formula; space group; system; method; remark; electron band mass [m_0]
Hf2ZrS4Se2; C2; sheet, 3 layers; DFT (r2SCAN); doubtful; 0.46
GaAl2P2Sb; I-4m2, no. 119; -; DFT (r2SCAN); -; 0.35
Ga6NP4As; R3; -; hybrid DFT (HSE06); -; 0.13
GeS2; P42/nmc; -; HSE06+D3(BJ); -; 0.24
Ge4Sn2SeTe5; Cm, no. 8; -; DFT (LDA); doubtful: the cells may differ in a second way, such as a distortion that only some of them made, so their differences needn't come from the stated change; 0.15
In2AlPAs2; I-4m2, no. 119; -; DFT (LDA); -; 0.04
PbCdBr2I2; C2/m; -; r²SCAN+rVV10; doubtful; 0.37
Ga4AlP4As; I-4m2; -; r²SCAN+D3(BJ); -; 0.36